Q: What does revTPSS give for A15 Mo3Si (No. 223) (remark: doubtful)?
A: The density of states within about 0.2 eV of the Fermi energy is 0.490 states/eV per atom.

Task: estimate the DFT (r2SCAN) result for CoRu2PdGe4 (No. 6).
Answer: density of states within about 0.2 eV of the Fermi energy 0.292 states/eV per atom, electron spin polarization in an energy window around E_F -13.87 % and highest spin magnetic moment among all atomic sites 0.771 μ_B

Q: What does DFT-PBEsol give for Ti2RuNi2Si5 (No. 123)?
A: The density of states within about 0.2 eV of the Fermi energy is 0.516 states/eV per atom.

Q: What does DFT (r2SCAN) give for VPd5Si (No. 123) (on the lattice of TiPd5Si)?
A: The density of states within about 0.2 eV of the Fermi energy is 0.318 states/eV per atom, the electron spin polarization in an energy window around E_F is 54.49 %, the G_VRH is 74.49 GPa, the Hill-averaged Young's modulus is 196.0 GPa, the c11 is 256.2 GPa and the c12 is 145.0 GPa.

Task: estimate the DFT (LDA) result for V3Pd2Pt (No. 123).
Answer: density of states within about 0.2 eV of the Fermi energy 0.882 states/eV per atom

Task: estimate the optPBE-vdW result for Pt2NiAl3 (No. 123).
Answer: density of states within about 0.2 eV of the Fermi energy 0.361 states/eV per atom

Task: estimate the hybrid DFT (HSE06) result for cubic TiO.
Answer: density of states within about 0.2 eV of the Fermi energy 0.457 states/eV per atom and mean carrier speed at the Fermi energy 7.933 10⁵ m/s

Q: What does SCAN+rVV10 give for Cr3Pd (No. 223) (on the lattice of V3Pd) (remark: doubtful)?
A: The density of states within about 0.2 eV of the Fermi energy is 0.709 states/eV per atom.

Q: What does DFT (r2SCAN) give for Lu2Fe2O3Se2 (No. 139)?
A: The density of states within about 0.2 eV of the Fermi energy is 0.234 states/eV per atom, the electron spin polarization in an energy window around E_F is -99.08 % and the highest spin magnetic moment among all atomic sites is 3.503 μ_B.

Task: estimate the hybrid DFT (HSE06) result for Ba6MgPbO2 (No. 225).
Answer: density of states within about 0.2 eV of the Fermi energy 0.826 states/eV per atom

Q: What does r2SCAN+SOC give for Ti5Se4 (No. 87) (at 5 GPa)?
A: The density of states within about 0.2 eV of the Fermi energy is 0.659 states/eV per atom.

Q: What does GFN1-xTB (tight binding) give for NbWSe4 (No. 6)?
A: The density of states within about 0.2 eV of the Fermi energy is 0.664 states/eV per atom, the G_VRH is 29.62 GPa, the Hill-averaged Young's modulus is 76.78 GPa and the ν_H is 0.296.

Task: estimate the PBEsol+SOC result for MoCu5 (P-62m) (on the lattice of MoNi5).
Answer: density of states within about 0.2 eV of the Fermi energy 0.429 states/eV per atom

Q: What does hybrid DFT (HSE06) give for Pt4NiCuGa2 (No. 123)?
A: The density of states within about 0.2 eV of the Fermi energy is 0.316 states/eV per atom.

Task: estimate the DFT (r2SCAN) result for NiPd3 (No. 65).
Answer: density of states within about 0.2 eV of the Fermi energy 0.861 states/eV per atom, mean carrier speed at the Fermi energy 3.581 10⁵ m/s, electron spin polarization in an energy window around E_F -57.54 %, G_VRH 68.02 GPa, Hill-averaged Young's modulus 181.0 GPa and highest spin magnetic moment among all atomic sites 1.173 μ_B

Q: What does MS-PBEl give for MgIrSn2 (Cmcm) (+3% uniaxial strain along [001])?
A: The density of states within about 0.2 eV of the Fermi energy is 0.282 states/eV per atom.